{"formula": "W₃Al₂O₁₂", "sg": "No. 60", "xc": "DFT-PBE", "lattice constant a [Å]": 12.839, "lattice constant b [Å]": 9.177, "lattice constant c [Å]": 9.262}
{"formula": "cubic Laves phase V₂Hf", "xc": "BEEF-vdW", "lattice constant a [Å]": 7.326, "observed": "a = 7.397 Å (MgCu2 type)"}
{"formula": "Ni2B", "sg": "I4/mcm", "xc": "r2SCAN-L", "lattice constant a [Å]": 4.959, "lattice constant c [Å]": 4.250, "observed": "a = 4.989, c = 4.246 Å (CuAl2 type, X-ray powder diffraction)"}
{"formula": "Ru₂Gd", "sg": "No. 194", "xc": "RPBE", "lattice constant a [Å]": 5.317, "lattice constant c [Å]": 9.053, "observed": "a = 5.271, c = 8.904 Å (MgZn2 type)"}